First-principles data

Y8CAs3S3 (space group R-3m, #166) | r²SCAN | reflectance (450 nm) 28 % | reflectance (550 nm) 25 % | reflectance (633 nm) 18 % | reflectance (650 nm) 17 %
Sr2CrRuO6 (space group C2/m, #12) | r2SCAN+U | density 5.99 g/cm³
Sc2AgZn3 (space group Pmm2, #25) | r²SCAN | nearest neighbours (Zn–Zn) 2.49 Å | nearest neighbours (Ag–Zn) 2.57 Å | nearest neighbours (Sc–Zn) 2.95 Å
Sr2PtAg (space group P4/mmm) | r²SCAN | mean Bader basin volume (Sr) 19.4 Å³ | mean Bader basin volume (Pt) 34.1 Å³ | mean Bader basin volume (Ag) 34.7 Å³
Ca2CdSnBr8 (space group P2/m) | r2SCAN+rVV10 | mean Bader charge (Ca) 1.57 e | mean Bader charge (Cd) 1.12 e | mean Bader charge (Sn) 1.23 e | mean Bader charge (Br) -0.69 e
Pd8Ga2As (space group C2/m, #12) | r²SCAN (remark: metallic, and in good metals electrons carry most of the heat) | bulk over shear modulus 4.74 | longitudinal sound speed 4.33 km/s | transverse sound speed 1.76 km/s | mean sound speed 1.99 km/s | Debye temperature 239 K | minimum lattice thermal conductivity 0.71 W/(m K)
C12H9FN2O (space group Cc, #9) | r2SCAN+rVV10 | elastic constant (C46) 5.3 GPa
Ag6SF5 (space group C2/m) | r²SCAN | nearest neighbours (Ag–F) 2.29 Å | nearest neighbours (Ag–S) 2.45 Å